Computed values

compound; system; theory; remark; VBM depth below vacuum [eV]
In6TeSSe4; sheet, uniaxial strain ε_yy = +1.6%, y in-plane and ⊥ shortest lattice vector; DFT (PBE); doubtful; 5.8